{"formula": "MgZnGeO4", "sg": "P4122", "case": "calculated at 600 K", "xc": "DFT-r2SCAN", "phonon frequency at which cumulative κ_lat reaches 50% of the total [1/cm]": 74, "phonon frequency at which cumulative κ_lat reaches 90% of the total [1/cm]": 140}
{"formula": "FeOCl-type zirconium nitride bromide", "case": "calculated at 600 K", "xc": "r²SCAN+rVV10", "phonon frequency at which cumulative κ_lat reaches 50% of the total [1/cm]": 114, "phonon frequency at which cumulative κ_lat reaches 90% of the total [1/cm]": 534}
{"formula": "SrScO(AsO4)", "sg": "C2/c", "case": "calculated at 300 K", "xc": "DFT-r2SCAN", "phonon frequency at which cumulative κ_lat reaches 50% of the total [1/cm]": 71, "phonon frequency at which cumulative κ_lat reaches 90% of the total [1/cm]": 510}
{"formula": "tritin tetraoxide", "sg": "P42/mbc", "case": "calculated at 300 K", "xc": "DFT-r2SCAN", "phonon frequency at which cumulative κ_lat reaches 50% of the total [1/cm]": 36, "phonon frequency at which cumulative κ_lat reaches 90% of the total [1/cm]": 166}
{"formula": "ordered Mg0.5Cd0.5Te", "sg": "Pmc21", "case": "calculated at 300 K", "xc": "r²SCAN+rVV10", "phonon frequency at which cumulative κ_lat reaches 50% of the total [1/cm]": 25, "phonon frequency at which cumulative κ_lat reaches 90% of the total [1/cm]": 61}
{"formula": "rubidium tetrachlorocuprate(II)", "sg": "Cmce", "case": "calculated at 300 K", "xc": "r²SCAN+rVV10", "phonon frequency at which cumulative κ_lat reaches 50% of the total [1/cm]": 29, "phonon frequency at which cumulative κ_lat reaches 90% of the total [1/cm]": 80}
{"formula": "Cu6GeMoS8", "sg": "P63mc", "case": "calculated at 300 K", "xc": "DFT-r2SCAN", "phonon frequency at which cumulative κ_lat reaches 50% of the total [1/cm]": 37, "phonon frequency at which cumulative κ_lat reaches 90% of the total [1/cm]": 55}
{"formula": "RuPSe", "sg": "P21/c", "case": "calculated at 300 K", "xc": "DFT-r2SCAN", "phonon frequency at which cumulative κ_lat reaches 50% of the total [1/cm]": 92, "phonon frequency at which cumulative κ_lat reaches 90% of the total [1/cm]": 163}